Computed values

| formula | space group | method | result |
|---|---|---|---|
| Al1 B1 C1 | P-6m2, #187 | r2SCAN | electrons per atom (filled shells, Al 3p) 1.8; electrons per atom (filled shells, B 2p) 2.2; electrons per atom (filled shells, C 2p) 3.5; band centre from the Fermi level (filled shells, C 2p) -4.48 eV |
| SrMg2ZnGa | I4mm | r2SCAN | electrons per atom (filled shells, Zn 3d) 10; band centre from the Fermi level (filled shells, Zn 3d) -7.28 eV; electrons per atom (filled shells, Ga 4s) 1.7; band centre from the Fermi level (filled shells, Ga 4s) -5.98 eV; electrons per atom (filled shells, Ga 4p) 3.6; band centre from the Fermi level (filled shells, Ga 4p) -1.58 eV |
| potassium sodium tin sulfide KNaSnS2 | C2/m, #12 | r²SCAN+rVV10 | electrons per atom (filled shells, K 3p) 6.0; band centre from the valence band top (filled shells, K 3p) -13.70 eV; electrons per atom (filled shells, Sn 5s) 1.6; band centre from the valence band top (filled shells, Sn 5s) -5.84 eV; electrons per atom (filled shells, Sn 5p) 2.1; electrons per atom (filled shells, S 3p) 4.9 |
| dittmarite-type KMgPO4·H2O | - | r2SCAN | electrons per atom (filled shells, O 2p) 5.1; band centre from the valence band top (filled shells, O 2p) -2.56 eV |
| intermetallic FeZn2Ga | I4/mmm, #139 | r2SCAN | electrons per atom (filled shells, Fe 3d) 7.0; band centre from the Fermi level (filled shells, Fe 3d) -2.18 eV; electrons per atom (filled shells, Zn 3d) 9.9; band centre from the Fermi level (filled shells, Zn 3d) -7.69 eV; electrons per atom (filled shells, Ga 4s) 1.4; band centre from the Fermi level (filled shells, Ga 4s) -7.23 eV |
| silver gold telluride AgAuTe2 | Immm, #71 | r²SCAN+rVV10 | electrons per atom (filled shells, Ag 4d) 9.8; band centre from the Fermi level (filled shells, Ag 4d) -4.86 eV; electrons per atom (filled shells, Au 5d) 9.6; band centre from the Fermi level (filled shells, Au 5d) -5.18 eV; electrons per atom (filled shells, Te 5s) 1.9; band centre from the Fermi level (filled shells, Te 5s) -11.68 eV |
| Sc4FeAg3 | P4/mmm | r2SCAN | electrons per atom (filled shells, Sc 3d) 1.9; band centre from the Fermi level (filled shells, Sc 3d) -1.58 eV; electrons per atom (filled shells, Fe 3d) 6.8; band centre from the Fermi level (filled shells, Fe 3d) -1.91 eV; electrons per atom (filled shells, Ag 4d) 9.7; band centre from the Fermi level (filled shells, Ag 4d) -5.36 eV |
| thallium yttrium telluride Tl9YTe6 | I4/m, #87 | r²SCAN+rVV10 | electrons per atom (filled shells, Tl 6s) 1.8; band centre from the valence band top (filled shells, Tl 6s) -5.18 eV; electrons per atom (filled shells, Tl 6p) 1.2; electrons per atom (filled shells, Y 4d) 1.8; electrons per atom (filled shells, Te 5s) 1.7; band centre from the valence band top (filled shells, Te 5s) -10.68 eV |
| intermetallic Ta3ReRu | P4/mmm, #123 | r2SCAN | electrons per atom (filled shells, Ta 5d) 3.9; band centre from the Fermi level (filled shells, Ta 5d) -2.97 eV; electrons per atom (filled shells, Re 5d) 6.0; band centre from the Fermi level (filled shells, Re 5d) -3.10 eV; electrons per atom (filled shells, Ru 4d) 7.3; band centre from the Fermi level (filled shells, Ru 4d) -3.66 eV |
| intermetallic Zr2Pd2Ga3 | C2/m, #12 | r2SCAN | electrons per atom (filled shells, Ga 4p) 2.3; band centre from the Fermi level (filled shells, Ga 4p) -3.50 eV |
| Co5Ni7 | Cmmm | r2SCAN | electrons per atom (filled shells, Co 3d) 7.7; band centre from the Fermi level (filled shells, Co 3d) -2.97 eV; electrons per atom (filled shells, Ni 3d) 8.8; band centre from the Fermi level (filled shells, Ni 3d) -2.36 eV |
| LaY2Al2 | P4/mbm | r2SCAN | electrons per atom (filled shells, Al 3p) 2.3; band centre from the Fermi level (filled shells, Al 3p) -1.62 eV |
| barium zinc americium oxide BaZnAm2O5 | I4/mcm, #140 | r2SCAN | electrons per atom (filled shells, Am 5f) 6.2; band centre from the valence band top (filled shells, Am 5f) -0.93 eV; electrons per atom (filled shells, O 2p) 5.0; band centre from the valence band top (filled shells, O 2p) -3.67 eV |
| intermetallic La2MgIr4Ga3 | P-4m2, #115 | r2SCAN | electrons per atom (filled shells, Ga 4s) 1.2; band centre from the Fermi level (filled shells, Ga 4s) -7.10 eV; electrons per atom (filled shells, Ga 4p) 2.2; band centre from the Fermi level (filled shells, Ga 4p) -3.28 eV |
| MgPdIr2O6 | Cmmm | r2SCAN | electrons per atom (filled shells, Pd 4d) 8.5; band centre from the Fermi level (filled shells, Pd 4d) -2.66 eV; electrons per atom (filled shells, Ir 5d) 6.7; band centre from the Fermi level (filled shells, Ir 5d) -3.20 eV; electrons per atom (filled shells, O 2p) 5.0; band centre from the Fermi level (filled shells, O 2p) -4.86 eV |
| thallium manganese tin chloride Tl3Mn2SnCl9 | P-3m1, #164 | r²SCAN+U+rVV10 | electrons per atom (filled shells, Tl 6s) 2.0; band centre from the valence band top (filled shells, Tl 6s) -4.38 eV; electrons per atom (filled shells, Tl 6p) 0.6; electrons per atom (filled shells, Mn 3d) 5.2; band centre from the valence band top (filled shells, Mn 3d) -3.46 eV; electrons per atom (filled shells, Sn 5s) 1.9 |